Computed values

According to r²SCAN, an isolated Cu solute atom in ordered HfTa₀.₅Nb₀.₅C₂ (Imma) has a copper heat of solution of 3.15 eV, a solution energy of Cu referenced to its chemical potential at saturation of 3.15 eV, a change in supercell volume due to one Cu atom of 8.7 Å³ and a heat of solution at saturation minus that from the element of 0.00 eV.